Relaxed structures from a DFT study of Zr(CH3O)(MeCp)2(CH2) adsorbed on Al-terminated D023-ZrAl3(110)

They can include metastable forms and reference structures, such as a clean host or a free molecule. Learned potentials proposed many of the starting structures, and made any amorphous part.

A slab (Al110C14H19OZr31), relaxed in rev-vdW-DF2 with the first 80 atoms held:
175
Lattice="16.5987 0 0 -7.5872 14.7631 0 0 0 27.5" pbc="T T F"
Al 8.299 0 6
Al 15.389 0.738 6
Al 5.881 1.476 6
Al 12.971 2.215 6
Al 3.462 2.953 6
Al 10.552 3.691 6
Al 1.044 4.429 6
Al 8.134 5.167 6
Al -1.375 5.905 6
Al 5.715 6.643 6
Al -3.794 7.382 6
Al 3.296 8.12 6
Al 10.386 8.858 6
Al 0.878 9.596 6
Al 7.968 10.334 6
Al -1.541 11.072 6
Al 5.549 11.81 6
Al -3.959 12.549 6
Al 3.131 13.287 6
Al -6.378 14.025 6
Al 3.546 0.37 7.417
Zr 10.692 1.2 7.417
Zr 1.07 1.753 7.417
Al 8.216 2.583 7.417
Al -1.292 3.323 7.417
Zr 5.854 4.153 7.417
Zr 12.831 4.705 7.417
Al 3.379 5.535 7.417
Al 10.47 6.275 7.417
Zr 1.017 7.105 7.417
Zr 7.994 7.658 7.417
Al -1.458 8.488 7.417
Al 5.633 9.228 7.417
Zr -3.82 10.058 7.417
Zr 3.157 10.611 7.417
Al 10.303 11.441 7.417
Al 0.796 12.181 7.417
Zr 7.942 13.011 7.417
Zr -1.68 13.563 7.417
Al 5.466 14.393 7.417
Al 8.299 0 8.834
Al 15.389 0.738 8.834
Al 5.881 1.476 8.834
Al 12.971 2.215 8.834
Al 3.462 2.953 8.834
Al 10.552 3.691 8.834
Al 1.044 4.429 8.834
Al 8.134 5.167 8.834
Al -1.375 5.905 8.834
Al 5.715 6.643 8.834
Al -3.794 7.382 8.834
Al 3.296 8.12 8.834
Al 10.386 8.858 8.834
Al 0.878 9.596 8.834
Al 7.968 10.334 8.834
Al -1.541 11.072 8.834
Al 5.549 11.81 8.834
Al -3.959 12.549 8.834
Al 3.131 13.287 8.834
Al -6.378 14.025 8.834
Zr 3.488 0.276 10.25
Al 10.634 1.106 10.25
Al 1.127 1.846 10.25
Zr 8.273 2.676 10.25
Zr -1.349 3.229 10.25
Al 5.797 4.059 10.25
Al 12.889 4.799 10.25
Zr 3.436 5.629 10.25
Zr 10.413 6.182 10.25
Al 0.96 7.012 10.25
Al 8.051 7.752 10.25
Zr -1.401 8.582 10.25
Zr 5.576 9.134 10.25
Al -3.877 9.964 10.25
Al 3.214 10.704 10.25
Zr 10.36 11.534 10.25
Zr 0.738 12.087 10.25
Al 7.885 12.917 10.25
Al -1.623 13.657 10.25
Zr 5.523 14.487 10.25
Al 5.876 1.471 11.582
Al 3.46 2.955 11.582
Al 1.043 4.428 11.591
Al -1.375 5.9 11.578
Al -3.791 7.381 11.575
Al 10.388 8.865 11.581
Al 7.964 10.336 11.583
Al 5.55 11.812 11.59
Al 3.136 13.287 11.571
Al 0.713 14.76 11.576
Al 15.37 0.751 11.714
Al 12.988 2.205 11.713
Al 10.539 3.698 11.731
Al 8.14 5.164 11.702
Al 5.696 6.655 11.722
Al 3.312 8.109 11.722
Al 0.86 9.605 11.724
Al -1.525 11.062 11.721
Al -3.978 12.56 11.722
Al -6.369 14.018 11.726
Zr 10.69 1.185 13.045
Zr 1.074 1.763 13.049
Zr 5.844 4.135 13.049
Zr 8.005 7.677 13.049
Zr 12.836 4.712 13.054
Zr 1.01 7.09 13.055
Zr -3.826 10.05 13.052
Zr 3.166 10.621 13.052
Zr 7.932 13.009 13.06
Zr -1.676 13.57 13.051
Al -1.325 3.274 13.263
Al 5.5 14.455 13.289
Al 3.498 0.293 13.407
Al 3.422 5.607 13.401
Al -1.408 8.569 13.405
Al 5.588 9.155 13.4
Al 10.349 11.521 13.411
Al 0.743 12.096 13.403
Al 8.303 2.69 13.472
Al 10.411 6.146 13.487
Al 8.298 0.003 14.208
Al 5.887 1.475 14.226
Al 3.457 2.947 14.23
Al 1.043 4.423 14.249
Al -1.375 5.913 14.218
Al 12.802 7.379 14.207
Al 10.39 8.852 14.225
Al 7.969 10.342 14.232
Al 5.55 11.81 14.243
Al 3.115 13.278 14.206
Al 8.074 5.203 14.494
Al 15.396 0.753 14.588
Al 12.988 2.208 14.56
Al 5.688 6.658 14.554
Al 3.309 8.111 14.553
Al 0.867 9.601 14.558
Al -1.527 11.063 14.558
Al -3.973 12.558 14.555
Al -6.37 14.026 14.57
Al 10.613 3.635 14.774
C 14.19 1.66 16.118
H 14.991 2.348 16.417
H 4.611 14.234 16.462
O 10.582 3.536 16.646
H 9.848 0.734 16.719
H 14.242 0.719 16.687
H -2.366 4.988 16.723
H 11.476 6.024 16.654
H 8.942 4.764 17.013
H 8.658 3.016 17.285
C 9.398 3.829 17.389
C 4.265 14.76 17.353
C 10.608 0.654 17.494
Zr 12.342 2.494 17.527
C 13.803 4.593 17.642
C 11.709 6.125 17.726
H 12.233 7.086 17.856
H 6.81 13.858 17.997
C 12.573 5.009 18.216
H 10.764 6.185 18.284
H -1.235 3.146 18.358
C 14.392 3.614 18.492
H 9.642 3.97 18.453
C 12.593 0.146 18.561
C 10.571 1.239 18.785
C 6.32 14.268 18.892
H 9.743 1.791 19.221
H 14.606 0.206 19.374
C 11.79 0.92 19.44
C 12.361 4.216 19.375
C 13.502 3.374 19.56
H 6.166 13.428 19.588
H 11.511 4.295 20.05
H 13.682 2.71 20.399
H 12.042 1.178 20.465

A slab (Al110C14H19OZr31), relaxed in rev-vdW-DF2 with the first 80 atoms held:
175
Lattice="16.5987 0 0 -7.5872 14.7631 0 0 0 27.5" pbc="T T F"
Al 8.299 0 6
Al 15.389 0.738 6
Al 5.881 1.476 6
Al 12.971 2.215 6
Al 3.462 2.953 6
Al 10.552 3.691 6
Al 1.044 4.429 6
Al 8.134 5.167 6
Al -1.375 5.905 6
Al 5.715 6.643 6
Al -3.794 7.382 6
Al 3.296 8.12 6
Al 10.386 8.858 6
Al 0.878 9.596 6
Al 7.968 10.334 6
Al -1.541 11.072 6
Al 5.549 11.81 6
Al -3.959 12.549 6
Al 3.131 13.287 6
Al -6.378 14.025 6
Al 3.546 0.37 7.417
Zr 10.692 1.2 7.417
Zr 1.07 1.753 7.417
Al 8.216 2.583 7.417
Al -1.292 3.323 7.417
Zr 5.854 4.153 7.417
Zr 12.831 4.705 7.417
Al 3.379 5.535 7.417
Al 10.47 6.275 7.417
Zr 1.017 7.105 7.417
Zr 7.994 7.658 7.417
Al -1.458 8.488 7.417
Al 5.633 9.228 7.417
Zr -3.82 10.058 7.417
Zr 3.157 10.611 7.417
Al 10.303 11.441 7.417
Al 0.796 12.181 7.417
Zr 7.942 13.011 7.417
Zr -1.68 13.563 7.417
Al 5.466 14.393 7.417
Al 8.299 0 8.834
Al 15.389 0.738 8.834
Al 5.881 1.476 8.834
Al 12.971 2.215 8.834
Al 3.462 2.953 8.834
Al 10.552 3.691 8.834
Al 1.044 4.429 8.834
Al 8.134 5.167 8.834
Al -1.375 5.905 8.834
Al 5.715 6.643 8.834
Al -3.794 7.382 8.834
Al 3.296 8.12 8.834
Al 10.386 8.858 8.834
Al 0.878 9.596 8.834
Al 7.968 10.334 8.834
Al -1.541 11.072 8.834
Al 5.549 11.81 8.834
Al -3.959 12.549 8.834
Al 3.131 13.287 8.834
Al -6.378 14.025 8.834
Zr 3.488 0.276 10.25
Al 10.634 1.106 10.25
Al 1.127 1.846 10.25
Zr 8.273 2.676 10.25
Zr -1.349 3.229 10.25
Al 5.797 4.059 10.25
Al 12.889 4.799 10.25
Zr 3.436 5.629 10.25
Zr 10.413 6.182 10.25
Al 0.96 7.012 10.25
Al 8.051 7.752 10.25
Zr -1.401 8.582 10.25
Zr 5.576 9.134 10.25
Al -3.877 9.964 10.25
Al 3.214 10.704 10.25
Zr 10.36 11.534 10.25
Zr 0.738 12.087 10.25
Al 7.885 12.917 10.25
Al -1.623 13.657 10.25
Zr 5.523 14.487 10.25
Al 5.885 1.482 11.582
Al 3.461 2.955 11.578
Al 1.039 4.428 11.573
Al -1.376 5.903 11.59
Al -3.79 7.38 11.583
Al 10.385 8.851 11.581
Al 7.965 10.334 11.575
Al 5.549 11.815 11.576
Al 3.131 13.288 11.59
Al 0.713 14.761 11.582
Al 15.371 0.747 11.713
Al 12.989 2.201 11.714
Al 10.542 3.698 11.726
Al 8.152 5.156 11.722
Al 5.699 6.653 11.721
Al 3.314 8.11 11.724
Al 0.862 9.606 11.722
Al -1.522 11.06 11.722
Al -3.966 12.552 11.703
Al -6.365 14.018 11.732
Zr 10.686 1.189 13.048
Zr 1.07 1.768 13.046
Zr -3.831 10.039 13.05
Zr -1.671 13.58 13.049
Zr 5.85 4.145 13.051
Zr 12.841 4.705 13.06
Zr 1.008 7.094 13.053
Zr 7.999 7.665 13.052
Zr 3.163 10.625 13.055
Zr 7.937 13.003 13.053
Al -1.328 3.258 13.292
Al 5.497 14.439 13.258
Al 8.261 2.659 13.407
Al 3.429 5.618 13.403
Al 10.423 6.194 13.411
Al -1.415 8.56 13.401
Al 5.582 9.145 13.406
Al 0.751 12.108 13.401
Al 3.458 0.264 13.469
Al 10.362 11.571 13.489
Al 8.303 0.005 14.23
Al 5.873 1.478 14.227
Al 3.461 2.948 14.212
Al 1.056 4.436 14.21
Al -1.376 5.905 14.244
Al 12.803 7.373 14.231
Al 10.382 8.864 14.225
Al 7.971 10.337 14.207
Al 5.548 11.801 14.214
Al 3.129 13.292 14.248
Al -3.901 12.514 14.497
Al 15.368 0.742 14.558
Al 12.959 2.194 14.587
Al 10.543 3.689 14.57
Al 8.146 5.157 14.555
Al 5.7 6.652 14.558
Al 3.306 8.114 14.558
Al 0.864 9.604 14.553
Al -1.515 11.058 14.555
Al -6.439 14.086 14.774
C 14.151 1.265 16.113
H 13.352 0.567 16.395
H -0.489 3.475 16.488
O -6.408 14.201 16.645
H 14.082 2.197 16.693
H 9.383 11.696 16.652
H 6.596 12.655 16.676
H 1.873 2.244 16.774
H -4.739 13.014 17.011
H 3.087 0.004 17.294
C -0.152 2.946 17.379
C -5.219 13.935 17.391
Zr 15.991 0.437 17.526
C 1.098 2.304 17.536
C 6.998 13.059 17.603
C 9.128 11.581 17.718
H 8.619 10.609 17.827
H 13.877 3.805 17.991
C 8.229 12.674 18.197
H 10.06 11.535 18.297
H 5.384 14.457 18.298
C 6.367 14.017 18.447
H -5.464 13.781 18.452
C -0.912 2.775 18.573
C 1.121 1.708 18.823
C 14.36 3.396 18.89
H 1.949 1.164 19.268
H 13.664 2.683 19.358
C 8.398 13.467 19.363
C -0.113 2.005 19.459
C 7.232 14.277 19.531
H -2.105 4.233 19.594
H 9.238 13.408 20.053
H 14.606 0.169 20.369
H -0.38 1.732 20.477

A slab (Al110C14H19OZr31), relaxed in rev-vdW-DF2 with the first 80 atoms held:
175
Lattice="16.5987 0 0 -7.5872 14.7631 0 0 0 27.5" pbc="T T F"
Al 8.299 0 6
Al 15.389 0.738 6
Al 5.881 1.476 6
Al 12.971 2.215 6
Al 3.462 2.953 6
Al 10.552 3.691 6
Al 1.044 4.429 6
Al 8.134 5.167 6
Al -1.375 5.905 6
Al 5.715 6.643 6
Al -3.794 7.382 6
Al 3.296 8.12 6
Al 10.386 8.858 6
Al 0.878 9.596 6
Al 7.968 10.334 6
Al -1.541 11.072 6
Al 5.549 11.81 6
Al -3.959 12.549 6
Al 3.131 13.287 6
Al -6.378 14.025 6
Al 3.546 0.37 7.417
Zr 10.692 1.2 7.417
Zr 1.07 1.753 7.417
Al 8.216 2.583 7.417
Al -1.292 3.323 7.417
Zr 5.854 4.153 7.417
Zr 12.831 4.705 7.417
Al 3.379 5.535 7.417
Al 10.47 6.275 7.417
Zr 1.017 7.105 7.417
Zr 7.994 7.658 7.417
Al -1.458 8.488 7.417
Al 5.633 9.228 7.417
Zr -3.82 10.058 7.417
Zr 3.157 10.611 7.417
Al 10.303 11.441 7.417
Al 0.796 12.181 7.417
Zr 7.942 13.011 7.417
Zr -1.68 13.563 7.417
Al 5.466 14.393 7.417
Al 8.299 0 8.834
Al 15.389 0.738 8.834
Al 5.881 1.476 8.834
Al 12.971 2.215 8.834
Al 3.462 2.953 8.834
Al 10.552 3.691 8.834
Al 1.044 4.429 8.834
Al 8.134 5.167 8.834
Al -1.375 5.905 8.834
Al 5.715 6.643 8.834
Al -3.794 7.382 8.834
Al 3.296 8.12 8.834
Al 10.386 8.858 8.834
Al 0.878 9.596 8.834
Al 7.968 10.334 8.834
Al -1.541 11.072 8.834
Al 5.549 11.81 8.834
Al -3.959 12.549 8.834
Al 3.131 13.287 8.834
Al -6.378 14.025 8.834
Zr 3.488 0.276 10.25
Al 10.634 1.106 10.25
Al 1.127 1.846 10.25
Zr 8.273 2.676 10.25
Zr -1.349 3.229 10.25
Al 5.797 4.059 10.25
Al 12.889 4.799 10.25
Zr 3.436 5.629 10.25
Zr 10.413 6.182 10.25
Al 0.96 7.012 10.25
Al 8.051 7.752 10.25
Zr -1.401 8.582 10.25
Zr 5.576 9.134 10.25
Al -3.877 9.964 10.25
Al 3.214 10.704 10.25
Zr 10.36 11.534 10.25
Zr 0.738 12.087 10.25
Al 7.885 12.917 10.25
Al -1.623 13.657 10.25
Zr 5.523 14.487 10.25
Al 5.876 1.471 11.582
Al 3.46 2.955 11.582
Al 1.043 4.428 11.59
Al -1.375 5.9 11.577
Al -3.791 7.381 11.575
Al 10.388 8.865 11.581
Al 7.964 10.336 11.583
Al 5.55 11.812 11.59
Al 3.136 13.287 11.572
Al 0.713 14.76 11.576
Al 15.37 0.751 11.714
Al 12.988 2.205 11.713
Al 10.539 3.698 11.731
Al 8.14 5.164 11.702
Al 5.696 6.656 11.722
Al 3.312 8.109 11.722
Al 0.86 9.605 11.724
Al -1.525 11.062 11.721
Al -3.978 12.559 11.722
Al -6.369 14.018 11.726
Zr 10.691 1.185 13.045
Zr 1.074 1.763 13.048
Zr 5.844 4.135 13.049
Zr 8.005 7.677 13.049
Zr 12.836 4.712 13.053
Zr 1.01 7.09 13.055
Zr -3.826 10.05 13.052
Zr 3.166 10.621 13.053
Zr 7.932 13.01 13.06
Zr -1.676 13.57 13.051
Al -1.324 3.275 13.26
Al 5.501 14.457 13.291
Al 3.499 0.293 13.407
Al 3.422 5.607 13.401
Al -1.408 8.569 13.405
Al 5.588 9.155 13.401
Al 10.349 11.521 13.411
Al 0.744 12.096 13.403
Al 8.302 2.689 13.468
Al 10.411 6.146 13.487
Al 8.298 0.003 14.209
Al 5.887 1.475 14.226
Al 3.458 2.947 14.23
Al 1.044 4.423 14.249
Al -1.375 5.913 14.217
Al 12.802 7.378 14.208
Al 10.39 8.851 14.225
Al 7.969 10.342 14.231
Al 5.55 11.81 14.243
Al 3.116 13.278 14.207
Al 8.074 5.202 14.494
Al 15.398 0.757 14.588
Al 12.989 2.21 14.559
Al 5.689 6.658 14.555
Al 3.309 8.111 14.553
Al 0.867 9.601 14.558
Al -1.527 11.063 14.558
Al -3.973 12.558 14.555
Al -6.37 14.026 14.57
Al 10.611 3.63 14.771
C 14.199 1.676 16.117
H 14.996 2.373 16.407
H 4.659 14.227 16.476
O 10.57 3.515 16.642
H 9.877 0.692 16.727
H 14.262 0.741 16.693
H -2.423 5.033 16.702
H 11.41 6.019 16.654
H 8.902 4.705 17.007
H 8.656 2.95 17.268
C 9.376 3.779 17.38
C 4.306 14.753 17.363
C 10.64 0.63 17.501
Zr 12.345 2.498 17.523
C 13.763 4.628 17.625
C 11.64 6.118 17.727
H 12.143 7.089 17.863
H 6.859 13.884 18.013
C 12.53 5.019 18.21
H -1.238 3.215 18.326
H 10.695 6.153 18.285
H 9.613 3.92 18.445
C 14.38 3.661 18.469
C 12.633 0.159 18.57
C 10.594 1.221 18.79
C 6.37 14.304 18.904
H 9.758 1.762 19.222
H 14.651 0.26 19.367
C 11.818 0.925 19.445
C 12.345 4.221 19.369
C 13.504 3.402 19.544
H 6.232 13.476 19.617
H 11.499 4.281 20.053
H 13.705 2.74 20.38
H 12.067 1.196 20.468

A slab (Al110C14H19OZr31), relaxed in rev-vdW-DF2 with the first 80 atoms held:
175
Lattice="16.5987 0 0 -7.5872 14.7631 0 0 0 27.5" pbc="T T F"
Al 8.299 0 6
Al 15.389 0.738 6
Al 5.881 1.476 6
Al 12.971 2.215 6
Al 3.462 2.953 6
Al 10.552 3.691 6
Al 1.044 4.429 6
Al 8.134 5.167 6
Al -1.375 5.905 6
Al 5.715 6.643 6
Al -3.794 7.382 6
Al 3.296 8.12 6
Al 10.386 8.858 6
Al 0.878 9.596 6
Al 7.968 10.334 6
Al -1.541 11.072 6
Al 5.549 11.81 6
Al -3.959 12.549 6
Al 3.131 13.287 6
Al -6.378 14.025 6
Al 3.546 0.37 7.417
Zr 10.692 1.2 7.417
Zr 1.07 1.753 7.417
Al 8.216 2.583 7.417
Al -1.292 3.323 7.417
Zr 5.854 4.153 7.417
Zr 12.831 4.705 7.417
Al 3.379 5.535 7.417
Al 10.47 6.275 7.417
Zr 1.017 7.105 7.417
Zr 7.994 7.658 7.417
Al -1.458 8.488 7.417
Al 5.633 9.228 7.417
Zr -3.82 10.058 7.417
Zr 3.157 10.611 7.417
Al 10.303 11.441 7.417
Al 0.796 12.181 7.417
Zr 7.942 13.011 7.417
Zr -1.68 13.563 7.417
Al 5.466 14.393 7.417
Al 8.299 0 8.834
Al 15.389 0.738 8.834
Al 5.881 1.476 8.834
Al 12.971 2.215 8.834
Al 3.462 2.953 8.834
Al 10.552 3.691 8.834
Al 1.044 4.429 8.834
Al 8.134 5.167 8.834
Al -1.375 5.905 8.834
Al 5.715 6.643 8.834
Al -3.794 7.382 8.834
Al 3.296 8.12 8.834
Al 10.386 8.858 8.834
Al 0.878 9.596 8.834
Al 7.968 10.334 8.834
Al -1.541 11.072 8.834
Al 5.549 11.81 8.834
Al -3.959 12.549 8.834
Al 3.131 13.287 8.834
Al -6.378 14.025 8.834
Zr 3.488 0.276 10.25
Al 10.634 1.106 10.25
Al 1.127 1.846 10.25
Zr 8.273 2.676 10.25
Zr -1.349 3.229 10.25
Al 5.797 4.059 10.25
Al 12.889 4.799 10.25
Zr 3.436 5.629 10.25
Zr 10.413 6.182 10.25
Al 0.96 7.012 10.25
Al 8.051 7.752 10.25
Zr -1.401 8.582 10.25
Zr 5.576 9.134 10.25
Al -3.877 9.964 10.25
Al 3.214 10.704 10.25
Zr 10.36 11.534 10.25
Zr 0.738 12.087 10.25
Al 7.885 12.917 10.25
Al -1.623 13.657 10.25
Zr 5.523 14.487 10.25
Al 8.302 0.007 11.582
Al 5.877 1.477 11.582
Al 3.463 2.954 11.591
Al 1.048 4.43 11.577
Al -1.373 5.902 11.578
Al 12.8 7.377 11.581
Al 10.384 8.861 11.583
Al 7.967 10.333 11.59
Al 5.551 11.806 11.57
Al 3.134 13.287 11.584
Al 15.372 0.749 11.724
Al 12.986 2.205 11.721
Al 10.534 3.701 11.723
Al 8.144 5.16 11.726
Al 5.696 6.655 11.713
Al 3.314 8.109 11.711
Al 0.866 9.604 11.73
Al -1.535 11.069 11.7
Al -3.979 12.561 11.722
Al -6.362 14.016 11.722
Zr 1.014 7.095 13.05
Zr -3.831 10.04 13.049
Zr 3.17 10.618 13.046
Zr -1.67 13.582 13.048
Zr 10.687 1.192 13.053
Zr 1.079 1.766 13.055
Zr 5.846 4.145 13.053
Zr 12.835 4.713 13.051
Zr 7.997 7.667 13.053
Zr 7.936 12.997 13.053
Al 3.407 5.586 13.272
Al 5.598 9.172 13.275
Al 3.501 0.298 13.4
Al 8.263 2.66 13.409
Al -1.342 3.241 13.404
Al 10.422 6.197 13.409
Al 10.348 11.513 13.4
Al 5.515 14.476 13.403
Al -1.368 8.601 13.493
Al 0.742 12.058 13.467
Al 5.883 1.482 14.231
Al 3.465 2.953 14.248
Al 1.029 4.426 14.217
Al -1.377 5.91 14.213
Al -3.786 7.381 14.225
Al 10.382 8.853 14.231
Al 7.969 10.331 14.245
Al 5.552 11.827 14.202
Al 3.127 13.279 14.226
Al 0.717 14.757 14.227
Al 3.313 8.1 14.546
Al -1.598 11.111 14.49
Al 15.379 0.745 14.557
Al 12.985 2.205 14.558
Al 10.538 3.699 14.555
Al 8.14 5.163 14.57
Al 5.717 6.636 14.578
Al -3.985 12.565 14.554
Al -6.364 14.018 14.553
Al 0.96 9.571 14.761
C 4.449 7.432 16.108
H 5.295 8.002 16.507
H 2.326 5.413 16.636
H 4.378 6.441 16.579
O 1.038 9.628 16.623
H 4.923 10.704 16.561
H 0.102 6.898 16.77
H -0.108 11.327 17.004
H 6.828 8.984 17.43
H -0.916 9.761 17.353
C 0.044 10.305 17.396
C 2.026 6.031 17.482
Zr 2.746 8.487 17.502
C 4.453 10.424 17.503
H 2.596 11.653 17.489
C 0.847 6.804 17.558
C 3.23 10.931 17.999
H 4.577 5.111 18.199
C 6.354 8.886 18.418
C 4.983 9.492 18.442
H 0.363 10.38 18.445
C 2.774 6.209 18.683
H 6.353 7.821 18.693
C 0.852 7.484 18.805
C 4.026 5.484 19.075
H 7.001 9.412 19.138
H 0.076 8.146 19.18
C 2.952 10.273 19.223
C 2.032 7.108 19.497
C 4.036 9.381 19.488
H 3.779 4.609 19.698
H 4.705 6.12 19.662
H 2.099 10.444 19.875
H 4.161 8.774 20.382
H 2.305 7.423 20.501
